Calculated properties

1. BaMn2PAs (space group I4mm): PBEsol+DMFT calculated bandgap energy 0.0 eV
2. Ag1 Ga2 Na1 Te4 (space group I4̄), (001) plane strained biaxially by -2.25%, remaining dimensions unchanged: MN15-L calculated E_g (direct) 1.530 eV